Crystal; Symmetry; Case; Functional; Remark; Result
AgCuPtSn; F-43m, no. 216; -; DFT (PBE); -; "lattice constant a 6.458 Å; density 11.97 g/cm³; mean distance to the nearest neighbour 2.796 Å"
Sc2InGaN4; I4/mmm, no. 139; -1.5% biaxial strain in the (001) plane; DFT (PBE); -; "lattice constant a 4.450 Å; lattice constant c 9.141 Å; density 6.063 g/cm³; mean distance to the nearest neighbour 2.198 Å; shortest distance from N to its first shell of neighbours 2.151 Å; longest distance from N to its first shell of neighbours 2.420 Å"
LaScAl2O6; I-42m; -; DFT (r2SCAN); -; calculated band gap 3.47 eV
Al2GaP2As; P3m1, no. 156; -; HSE06@PBE; -; calculated smallest direct gap 2.341 eV
PbGePAs; R3m; -; rev-vdW-DF2; -; volume 29.6 Å³ per atom
zinc-blende BP; F-43m; +3% uniaxial strain along [111], other dimensions held; DFT (r2SCAN); -; lowest optical phonon at the zone centre (negative if imaginary) 769.0 cm⁻¹
Al4As3Sb; Cm, no. 8; +4.5% biaxial strain in the (010) plane; HSE06@PBE; -; calculated smallest direct gap 0.975 eV
Na2Nb4O11; C2/m, no. 12; -; r2SCAN+rVV10; doubtful; hole mass (harmonic mean over directions) 3.134 m_e